Within rev-vdW-DF2, the W_Ni defect 1.7 Å beneath the Ni/Si-terminated (111) surface of NiSi (axes b < a < c) (remark: this method missed its lab check on pure metals) is found to have a substitution energy of W for Ni relative to solid W and ferromagnetic bulk Ni of 1.83 eV and an energy change on moving the impurity to this site from an equivalent site 4.0 Å below the surface of -0.07 eV.